{"compound": "alpha-silicon nitride(21-30) surface", "space_group": "#159", "method": "DFT-r2SCAN", "remark": "may be polar", "specific surface energy [J/m2]": 3.0, "experiment": "Si3N4 (phase not stated): mean surface energy 1.8 J/m² (powder, clean, not oxidised)"}
{"compound": "Y3PbC", "space_group": "Pm-3m", "system": "(100) surface", "method": "DFT-r2SCAN", "specific surface energy [J/m2]": 1.0}
{"compound": "antiperovskite Fe₃SnC(110) surface", "method": "DFT-r2SCAN", "specific surface energy [J/m2]": 1.5}
{"compound": "Cu₂HgGeSeS₃(001) surface", "space_group": "#8", "method": "DFT-r2SCAN", "specific surface energy [J/m2]": 0.3}
{"compound": "ScNiSn", "space_group": "Pnma", "system": "(201) surface, no spin", "method": "DFT-r2SCAN", "specific surface energy [J/m2]": 1.4}
{"compound": "Be₂Ge₂As₃P(210) surface", "space_group": "#5", "method": "DFT-r2SCAN", "specific surface energy [J/m2]": 1.0}
{"compound": "gamma-copper iodide(110) surface", "method": "DFT-r2SCAN", "specific surface energy [J/m2]": 0.1}
{"compound": "Al₂CS(101) surface", "space_group": "#122", "method": "DFT-r2SCAN", "remark": "may be polar", "specific surface energy [J/m2]": 1.8}
{"compound": "dimorphite (tetraarsenic trisulfide)", "space_group": "#62", "system": "(120)-oriented surface", "method": "r²SCAN+D4", "specific surface energy [J/m2]": 0.1}
{"compound": "Ca2Ru2O7", "space_group": "Fd-3m", "system": "(110) surface", "method": "DFT-r2SCAN", "specific surface energy [J/m2]": 1.3}
{"compound": "Ca₃SbP(100) surface", "space_group": "#221", "method": "r²SCAN+rVV10", "remark": "perhaps lowered by a distortion", "specific surface energy [J/m2]": 0.6}
{"compound": "ScAl₂CON(01-15) surface", "space_group": "#160", "method": "DFT-r2SCAN", "remark": "may be polar", "specific surface energy [J/m2]": 2.3}
{"compound": "YSb3S6", "space_group": "P21/m", "system": "(001) surface", "method": "r²SCAN+rVV10", "specific surface energy [J/m2]": 0.3}
{"compound": "MgHf2N3", "space_group": "Pnma", "system": "(203) surface", "method": "DFT-r2SCAN", "specific surface energy [J/m2]": 1.5}
{"compound": "ZrFe₃Ge₂ (zirconium iron germanide)", "space_group": "#194", "system": "(10-12)-oriented surface", "method": "DFT-r2SCAN", "specific surface energy [J/m2]": 2.0}
{"compound": "Fe₆GeB₂(110) surface", "space_group": "#12", "system": "another cut", "method": "DFT-r2SCAN", "specific surface energy [J/m2]": 2.0}